DFT results

formula & system & method & remark & result \\
\hline
a-In-Zn-O (cation ratio In:Zn = 1:2) & In atom (bonded to 4 O and 1 H; to 5 O without the defect; 1.87 Å from the defect) at an O vacancy holding two H (charge +2; as one H on metal and a hydroxyl; the missing O was bonded to 2 In and 2 Zn; nearest metals Zn at 2.0 Å, In at 2.1 Å, In at 2.6 Å, Zn at 3.0 Å and Zn at 3.0 Å) & HSE06 on r2SCAN geometries & such values missed their lab check, which had only other elements; a learned potential made the glass & ¹¹⁵In NMR quadrupolar coupling parameter C_Q -194 MHz \\
amorphous mixed oxide of indium, gallium and zinc in the atomic proportions 10:1:1 & In atom (neighbours O at 2.08, 2.19, 2.23, 2.27 and 2.34 Å; H at 1.84 Å; nearest metal In at 3.25 Å; 1.84 Å from the defect) at interstitial H (charge -1; as H on metal; nearest metals In at 1.8 Å, In at 2.1 Å, In at 2.8 Å, In at 2.8 Å and In at 2.8 Å) & r2SCAN meta-GGA & such values missed their lab check, which had only other elements; a learned potential made the glass; usually not the lowest form at this charge & ¹¹⁵In NMR quadrupolar coupling parameter C_Q -279 MHz; electric field gradient asymmetry parameter 0.46 \\